Computed values

At the r2SCAN+rVV10//rev-vdW-DF2 level, SiH2N(CH3)2* dissociation into N(CH3)2* + SiH2* on the silicon-terminated (210) surface of HfSi (b < c < a setting) (remark: the same calculation in rev-vdW-DF2 missed its lab check) shows a forward activation barrier from the adsorbed reactant of 1.03 eV.
At the r2SCAN+rVV10//rev-vdW-DF2 level, the reaction ScCp3* → Sc(cyclo[CCHCHCHCH])Cp2* + H* on Al/Sc-terminated Al3Sc(111) (remark: the same calculation in rev-vdW-DF2 missed its lab check; a lower path, on which other bonds change too, may exist) shows a forward activation barrier from the adsorbed reactant of 1.09 eV and a saddle-point energy with respect to the gaseous reactant of -0.38 eV.
According to r2SCAN+rVV10//rev-vdW-DF2, the bond scission of adsorbed CH2NCHC(CH2)O that gives CH2C(O)CHNCH* and H* on copper (111) (remark: the same calculation in rev-vdW-DF2 missed its lab check) has a forward activation barrier from the adsorbed reactant of 1.37 eV.
At the RPBE//rev-vdW-DF2 level, dissociation of adsorbed MoO(OH)Br2 into MoO2Br2* and H* on Si-terminated Mo3Si(110) shows a forward activation barrier from the adsorbed reactant of 1.37 eV.
According to r2SCAN+rVV10//rev-vdW-DF2, the bond scission of adsorbed CH3CHO that gives CH3CO* and H* on ruthenium (0001) (remark: the same calculation in rev-vdW-DF2 missed its lab check) has a forward activation barrier from the adsorbed reactant of 0.01 eV and a saddle-point energy with respect to the gaseous reactant of -1.44 eV.
According to optB88-vdW//rev-vdW-DF2, SiCl2F2* decomposition to SiCl2F* + F* on the Si termination of C49-TiSi2(021) in the a < c < b cell setting (remark: the same calculation in rev-vdW-DF2 missed its lab check) has a forward activation barrier from the adsorbed reactant of 0.85 eV and a saddle-point energy with respect to the gaseous reactant of 0.46 eV.
According to r2SCAN+rVV10//rev-vdW-DF2, Al(CH2CHCH2)(C2H5)* → Al(C2H5)* + CH2CHCH2* on Al/Ir-terminated IrAl(110) (remark: the same calculation in rev-vdW-DF2 missed its lab check) has a forward activation barrier from the adsorbed reactant of 0.26 eV.
According to RPBE//rev-vdW-DF2, the reaction SiH2F* → SiH2* + F* on Si-terminated Mo5Si3(110) has a forward activation barrier from the adsorbed reactant of 1.28 eV.
At the optB88-vdW//rev-vdW-DF2 level, the reaction cyclo[CH2CH2CHCHCH]* → CpH* + H* on Si-terminated PtSi(011) (axes b < a < c) (remark: the same calculation in rev-vdW-DF2 missed its lab check) shows a forward activation barrier from the adsorbed reactant of 0.90 eV.
According to rev-vdW-DF2, breakdown of CCCCC already adsorbed on molybdenum (110) into CCCC* and adsorbed C (remark: this method missed its lab check) has a forward activation barrier from the adsorbed reactant of 0.83 eV.
At the optB88-vdW//rev-vdW-DF2 level, the formation of acac* and O* from CH3C(O)2CHC(CH3)O* on the (111) surface of Ir (acac: acetylacetonate) (remark: the same calculation in rev-vdW-DF2 missed its lab check) shows a forward activation barrier from the adsorbed reactant of 0.82 eV.
At the optB88-vdW//rev-vdW-DF2 level, CH3NH* → CH3* + NH* on Co/Si-terminated CoSi2(110) (remark: the same calculation in rev-vdW-DF2 missed its lab check) shows a forward activation barrier from the adsorbed reactant of 2.13 eV.